| formula | system | theory | remark | nuclear quadrupole coupling constant C_Q of ²H [MHz] | EFG tensor asymmetry |
|---|---|---|---|---|---|
| amorphous InGaZnO4 | H atom (neighbours In at 1.84 Å (which has 4 O), Zn at 2.13 Å (5 O); nearest O at 2.65 and 2.76 Å) at an O vacancy holding one H (charge -1; as H on metal; the missing O was bonded to 1 In, 2 Ga and 1 Zn; nearest metals Ga at 2.0 Å, Zn at 2.0 Å, Ga at 2.2 Å, In at 2.4 Å and Zn at 3.3 Å) | HSE06 on r2SCAN geometries | such values missed their lab check, which had only other elements; a learned potential made the glass; it may ionize in a larger cell; metals trap two of the electrons, and in HSE06 such forms are almost never as stable as charge +1 | 0.049 | 0.14 |